Calculated properties

Crystal & Symmetry & Case & Functional & Theoretical electronic band gap [eV] & measured \\
\hline
K2Ge2F4ICl & Pm, #6 & - & PBEsol & 2.38 & - \\
Mo2S3Te & C2/m, #12 & free-standing 2D crystal, 3 monolayers & HSE12s & 1.15 & - \\
Mg4Ag3 & I4/mmm, #139 & (100) slab, 8.3 Å thick film & HISS & 0.00 & - \\
Ti8Ni2CuAg & I4/mmm, #139 & - & r2SCAN+rVV10 & 0.00 & - \\
Pd2SeS & P42 & - & HSE06 & 0.53 & - \\
PtNiCu6 & C2/m, #12 & (010) slab, 7.3 Å thick film & HSE06 & 0.00 & - \\
YAlNb2O8 & C2, #5 & - & HLE16 & 2.54 & - \\
Mn2Fe3Pd & C2/m, #12 & - & HSE06 & 0.00 & - \\
Pd4Si & - & (101) thin film, approximately 9 Å thick, with Pt on the outermost Pd sites & HSE06 & 0.00 & - \\
AuGa & P6_3/mmc, #194 & (11-20) slab, 9.6 Å thick film & PBEsol & 0.00 & bulk AuGa (B31, Pnma): band gap = 0 eV (a metal, no gap) \\
Sc2Cu2Sn & P4/mbm, #127 & - & HSE06 & 0.00 & - \\
Ba2MgAu & R3m, #160 & (11-20) slab, 4.7 Å thick film & HISS & 0.00 & - \\
RhPt2Al4 & R-3m, #166 & (10-11) slab, 10.8 Å thick film & HSE12s & 0.00 & - \\
CoPt2Ni3 & P-3m1, #164 & (10-10) slab, 4.6 Å thick film & HSE06 & 0.00 & - \\
MoNi2Cu & P4/mmm, #123 & (110) slab, 7.3 Å thick film & r2SCAN & 0.00 & - \\
Co2AgAl & P3m1 & (11-20) surface, 6.7 Å film & HSE06 & 0.00 & - \\